{"formula": "ScHf2Rh4Zn", "sg": "R-3m", "xc": "MACE-MPA-0 (machine-learned potential)", "remark": "without LO-TO splitting", "highest zone-center phonon frequency [cm-1]": 249}
{"formula": "Pt2MoGe3", "sg": "Pmc21", "xc": "GGA-PBEsol", "remark": "without LO-TO splitting", "highest zone-center phonon frequency [cm-1]": 278}
{"formula": "PdPtCo2", "sg": "P4/nmm", "xc": "SevenNet-l3i5 (machine-learned potential)", "remark": "without LO-TO splitting", "highest zone-center phonon frequency [cm-1]": 267}
{"formula": "SnPb3S2Se2", "sg": "P4/mmm", "xc": "PET-OMat-S (machine-learned potential)", "remark": "without LO-TO splitting", "highest zone-center phonon frequency [cm-1]": 178}
{"formula": "Ni2HfAs2", "sg": "P-3m1", "xc": "MACE-MPA-0 (machine-learned potential)", "remark": "without LO-TO splitting", "highest zone-center phonon frequency [cm-1]": 258}
{"formula": "CuAgSr", "sg": "I-4m2", "xc": "PET-MAD-S 1.6 (machine-learned potential)", "remark": "without LO-TO splitting", "highest zone-center phonon frequency [cm-1]": 205}
{"formula": "FrRbCu2Te2", "sg": "Cm", "xc": "PET-MAD-S 1.6 (machine-learned potential)", "remark": "without LO-TO splitting", "highest zone-center phonon frequency [cm-1]": 214}
{"formula": "NbTaC2", "sg": "I41/amd", "xc": "PET-OMAD-S (machine-learned potential)", "remark": "without LO-TO splitting", "highest zone-center phonon frequency [cm-1]": 612}
{"formula": "NiRb4O4", "sg": "C2/m", "xc": "MACE-MPA-0 (machine-learned potential)", "remark": "without LO-TO splitting", "highest zone-center phonon frequency [cm-1]": 510}
{"formula": "GaIrFeHf", "sg": "F-43m", "xc": "PET-OMat-S (machine-learned potential)", "remark": "without LO-TO splitting", "highest zone-center phonon frequency [cm-1]": 208}
{"formula": "Co4Pd", "sg": "P-3m1", "xc": "MEAM (force field)", "remark": "without LO-TO splitting", "highest zone-center phonon frequency [cm-1]": 321}
{"formula": "Pd2Co", "sg": "C2/m", "xc": "GGA-PBEsol", "remark": "without LO-TO splitting", "highest zone-center phonon frequency [cm-1]": 265}
{"formula": "Al3MoTi2", "sg": "Cmmm", "xc": "EAM (force field)", "remark": "without LO-TO splitting", "highest zone-center phonon frequency [cm-1]": 279}
{"formula": "AlZnAu2La", "sg": "I-4m2", "xc": "PET-OMAD-S (machine-learned potential)", "remark": "without LO-TO splitting", "highest zone-center phonon frequency [cm-1]": 240}
{"formula": "PdPt2Te6", "sg": "P-31m", "xc": "SevenNet-0 (machine-learned potential)", "remark": "without LO-TO splitting", "highest zone-center phonon frequency [cm-1]": 125}
{"formula": "V4C2PS", "sg": "P-6m2", "xc": "PET-OMAD-S (machine-learned potential)", "remark": "without LO-TO splitting", "highest zone-center phonon frequency [cm-1]": 664}